Computed values

HSEsol run on Pb3SnTe4 (R3m), non-spin-polarized finished: ΔEf = -0.40 eV/atom